intermetallic SrRh2Ga2 (Fddd, orthorhombic), (010) face, 5.2 Å thick film | r²SCAN | ⟨d_NN⟩ 2.565 Å | slab thickness between the outermost nuclei 3.734 Å | shortest nearest-neighbor distance 2.405 Å
Rb2CdF2Cl2 (I4/mmm, tetragonal) | r2SCAN+D3(BJ)-ATM | directionally averaged hole effective mass (harmonic mean) 4.101 m_e
lithium copper titanium telluride LiCu3TiTe4 (P-43m, cubic), manganese substituting for lithium, 1 in every 4 substituted | BEEF-vdW | total spin magnetic moment of the cell 3.999 Bohr magnetons | maximum local spin moment 3.865 Bohr magnetons
magnesium zinc oxide Mg3ZnO4 (P-43m, cubic), neutral oxygen vacancy, 32-atom supercell, referenced to the pure elements | r²SCAN | E_form 5.96 eV